First-principles data

We ran LAK on r²SCAN geometries on an O atom (bonded to 1 In and 2 Ga; 3.93 Å from the defect) at interstitial H (charge +1; as a hydroxyl; nearest metals Ga at 2.5 Å, Ga at 2.5 Å, Ga at 2.7 Å, Ga at 2.8 Å and Ga at 3.1 Å) in a-In-Ga-O (cation ratio In:Ga = 1:5) (remark: such values missed their lab check; a learned potential made the glass) and found that its ¹⁷O C_Q is 5.21 MHz. When an O atom (bonded to 3 In; 3.39 Å from the defect) at an O vacancy (charge +2; the missing O was bonded to 3 In; nearest metals In at 2.1 Å, In at 2.2 Å, In at 2.3 Å, In at 3.2 Å and In at 3.3 Å) in amorphous In-Ga-Zn oxide (In:Ga:Zn = 3:1:1) is calculated with HSE06 on r²SCAN geometries (remark: such values missed their lab check; a learned potential made the glass), the ¹⁷O C_Q is 6.01 MHz. When an O atom (bonded to 2 In, 1 Ga and 1 Zn; 3.63 Å from the defect) at an O vacancy holding one H (charge -1; as H on metal; the missing O was bonded to 1 In, 1 Ga and 1 Zn; nearest metals In at 1.5 Å, Ga at 1.7 Å, Zn at 1.9 Å, Zn at 3.4 Å and Zn at 3.4 Å) in underdense amorphous InGaZnO4 of density 5.24 g/cm³ is calculated with LAK on r²SCAN geometries (remark: such values missed their lab check; a learned potential made the glass; metals trap two of the electrons, and in HSE06 such forms are almost never as stable as charge +1), the ¹⁷O C_Q is 2.56 MHz. When an O atom (bonded to 1 In and 3 Zn at 1.88 to 2.19 Å) in a-In-Zn-O (cation ratio In:Zn = 1:5) (pristine structure from quench run 1) is calculated with DFT (r2SCAN) (remark: such values missed their lab check; a learned potential made the glass), the ¹⁷O C_Q is -3.07 MHz and the asymmetry η_Q of the quadrupole coupling tensor is 0.50. When an O atom (bonded to 2 In, 1 Ga and 1 Zn; 2.96 Å from the defect) at interstitial H (charge +1; as a hydroxyl; nearest metals Zn at 2.6 Å, Ga at 2.7 Å, Zn at 2.8 Å, Zn at 2.8 Å and In at 2.9 Å) in amorphous In-Ga-Zn oxide (In:Ga:Zn = 5:1:6) is calculated with DFT (r2SCAN) (remark: such values missed their lab check; a learned potential made the glass), the ¹⁷O C_Q is -1.04 MHz and the asymmetry η_Q of the quadrupole coupling tensor is 0.64. We ran HSE06 on r²SCAN geometries on an O atom (bonded to 2 In and 1 Ga; 2.71 Å from the defect) at interstitial H (charge -1; as H on metal; nearest metals Ga at 1.6 Å, Ga at 2.5 Å, Ga at 2.5 Å, In at 2.9 Å and Ga at 3.2 Å) in a-In-Ga-O (cation ratio In:Ga = 1:1) (remark: such values missed their lab check; a learned potential made the glass; usually not the lowest form at this charge) and found that its ¹⁷O C_Q is 5.90 MHz. When an O atom (bonded to 4 In at 2.12 to 2.56 Å) in amorphous InGaZnO_x (In/Ga/Zn molar ratio 10/1/1) (pristine structure from quench run 3) is calculated with r²SCAN with semicore states (remark: such values missed their lab check; a learned potential made the glass; the sign means little, as η is near 1), the ¹⁷O C_Q is -3.45 MHz. When an O atom (bonded to 2 Ga and 1 Zn; 3.08 Å from the defect) at an O vacancy holding one H (charge +1; as H on metal; the missing O was bonded to 2 In and 1 Ga; nearest metals Ga at 1.8 Å, In at 2.1 Å, In at 2.2 Å, Ga at 3.1 Å and Ga at 3.2 Å) in amorphous In-Ga-Zn oxide (In:Ga:Zn = 1:3:2) is calculated with LAK on r²SCAN geometries (remark: such values missed their lab check; a learned potential made the glass), the ¹⁷O C_Q is 5.53 MHz. When an O atom (bonded to 1 In and 3 Zn; 3.59 Å from the defect) at interstitial H (charge -1; as H on metal; nearest metals Zn at 1.5 Å, In at 2.2 Å, Zn at 2.5 Å, In at 2.6 Å and Zn at 2.8 Å) in a-In-Zn-O (cation ratio In:Zn = 1:2) is calculated with DFT (r2SCAN) (remark: such values missed their lab check; a learned potential made the glass; usually not the lowest form at this charge; includes a lasting rearrangement of the glass), the ¹⁷O C_Q is -2.89 MHz and the asymmetry η_Q of the quadrupole coupling tensor is 0.70. We ran DFT (r2SCAN) on an O atom (bonded to 1 In, 1 Ga and 1 Zn; 3.93 Å from the defect) at an O vacancy (charge +2; the missing O was bonded to 1 In, 2 Ga and 1 Zn; nearest metals Ga at 2.1 Å, Ga at 2.2 Å, In at 2.7 Å, Ga at 3.0 Å and Zn at 3.1 Å) in amorphous In-Ga-Zn oxide (In:Ga:Zn = 2:1:1) (remark: such values missed their lab check; a learned potential made the glass; includes a lasting rearrangement of the glass) and found that its ¹⁷O C_Q is 4.59 MHz and its asymmetry η_Q of the quadrupole coupling tensor is 0.26. We ran HSE06 on r²SCAN geometries on an O atom (bonded to 2 In and 1 Ga; to 1 In, 1 Ga and 2 Zn without the defect; 2.12 Å from the defect) at an O vacancy holding two H (charge +2; as one H on metal and a hydroxyl; the missing O was bonded to 1 In, 1 Ga and 2 Zn; nearest metals Zn at 1.7 Å, Ga at 2.0 Å, Zn at 2.1 Å, In at 3.0 Å and Ga at 3.4 Å) in amorphous InGaZnO_x (In/Ga/Zn molar ratio 3/1/2) (remark: such values missed their lab check; a learned potential made the glass; includes a lasting rearrangement of the glass) and found that its ¹⁷O C_Q is 5.33 MHz. We ran HSE06 on r²SCAN geometries on an O atom (bonded to 4 Zn; 3.01 Å from the defect) at an O vacancy holding one H (charge -1; as H on metal; the missing O was bonded to 1 In, 1 Ga and 2 Zn; nearest metals Ga at 1.9 Å, Zn at 2.0 Å, Zn at 2.3 Å, In at 2.9 Å and Zn at 3.5 Å) in amorphous InGaZnO_x (In/Ga/Zn molar ratio 1/3/6) (remark: such values missed their lab check; a learned potential made the glass; it may ionize in a larger cell; metals trap two of the electrons, and in HSE06 such forms are almost never as stable as charge +1) and found that its ¹⁷O C_Q is 1.08 MHz. We ran HSE06 on r²SCAN geometries on an O atom (bonded to 3 Ga; 2.58 Å from the defect) at interstitial H (charge -1; as H on metal; nearest metals Ga at 1.6 Å, Ga at 2.5 Å, Ga at 2.6 Å, Ga at 2.8 Å and Ga at 3.7 Å) in amorphous Ga2O3 (remark: such values missed their lab check; a learned potential made the glass; usually not the lowest form at this charge; includes a lasting rearrangement of the glass) and found that its ¹⁷O C_Q is 4.54 MHz. When an O atom (neighbours Zn at 1.97 Å (which has 4 O), Ga at 1.97 Å (5 O), Zn at 2.03 Å (5 O); 3.22 Å from the defect) at an O vacancy holding two H (charge 0; as two H on metals; the missing O was bonded to 2 Ga and 1 Zn; nearest metals Ga at 1.7 Å, Zn at 1.9 Å, Ga at 2.9 Å, Zn at 3.4 Å and Zn at 3.6 Å) in a-Ga-Zn-O (cation ratio Ga:Zn = 1:5) is calculated with DFT (r2SCAN) (remark: such values missed their lab check; a learned potential made the glass; includes a lasting rearrangement of the glass), the ¹⁷O C_Q is 5.45 MHz and the asymmetry η_Q of the quadrupole coupling tensor is 0.42. We ran HSE06 on r²SCAN geometries on an O atom (bonded to 3 In and 1 Ga at 1.87 to 2.28 Å) in amorphous In-Ga-Zn oxide (In:Ga:Zn = 2:2:1) (defect-free, quenched sample 3) (remark: such values missed their lab check; a learned potential made the glass) and found that its ¹⁷O C_Q is -2.90 MHz. When an O atom (bonded to 2 In and 2 Zn; 3.74 Å from the defect) at an O vacancy (charge +2; the missing O was bonded to 3 In; nearest metals In at 1.9 Å, In at 2.1 Å, In at 2.6 Å, Zn at 2.9 Å and Zn at 3.3 Å) in a-In-Zn-O (cation ratio In:Zn = 1:1) is calculated with HSE06 on r²SCAN geometries (remark: such values missed their lab check; a learned potential made the glass), the ¹⁷O C_Q is -1.74 MHz. We ran DFT (r2SCAN) on an O atom (bonded to 2 In and 2 Zn; 3.31 Å from the defect) at an O vacancy holding one H (charge -1; as H on metal; the missing O was bonded to 1 In, 2 Ga and 1 Zn; nearest metals Ga at 1.3 Å, In at 1.7 Å, Zn at 2.7 Å, Ga at 3.1 Å and Zn at 3.3 Å) in amorphous InGaZnO_x (In/Ga/Zn molar ratio 2/1/3) (remark: such values missed their lab check; a learned potential made the glass; metals trap two of the electrons, and in HSE06 such forms are almost never as stable as charge +1; the sign means little, as η is near 1) and found that its ¹⁷O C_Q is -2.43 MHz and its asymmetry η_Q of the quadrupole coupling tensor is 0.94. When an O atom (bonded to 3 In; 2.28 Å from the defect) at an O vacancy holding two H (charge +2; as one H on metal and a hydroxyl; the missing O was bonded to 4 In; nearest metals In at 1.9 Å, In at 2.2 Å, In at 2.3 Å, In at 2.5 Å and In at 3.7 Å) in In2O3 in the amorphous phase is calculated with HSE06 on r²SCAN geometries (remark: such values missed their lab check; a learned potential made the glass), the ¹⁷O C_Q is 3.48 MHz. We ran LAK on r²SCAN geometries on an O atom (bonded to 3 In and 1 Ga at 1.89 to 2.33 Å) in a-In-Ga-O (cation ratio In:Ga = 3:1) (pristine structure from quench run 3) (remark: such values missed their lab check; a learned potential made the glass) and found that its ¹⁷O C_Q is 1.98 MHz. When an O atom (bonded to 2 In, 1 Ga and 1 Zn; 3.90 Å from the defect) at interstitial H (charge -1; as H on metal; nearest metals In at 1.8 Å, In at 2.5 Å, In at 2.9 Å, Zn at 3.3 Å and Zn at 3.5 Å) in amorphous InGaZnO_x (In/Ga/Zn molar ratio 4/1/1) is calculated with DFT (r2SCAN) (remark: such values missed their lab check; a learned potential made the glass; usually not the lowest form at this charge; includes a lasting rearrangement of the glass), the ¹⁷O C_Q is -2.03 MHz and the asymmetry η_Q of the quadrupole coupling tensor is 0.54. We ran HSE06 on r²SCAN geometries on an O atom (bonded to 2 In and 1 Ga; to 2 In and 2 Ga without the defect; 2.25 Å from the defect) at an O vacancy (charge 0; the missing O was bonded to 1 In and 2 Ga; nearest metals Ga at 1.6 Å, Ga at 1.8 Å, In at 2.2 Å, Ga at 3.2 Å and Ga at 3.5 Å) in a-In-Ga-O (cation ratio In:Ga = 1:2) (remark: such values missed their lab check; a learned potential made the glass) and found that its ¹⁷O C_Q is -5.10 MHz.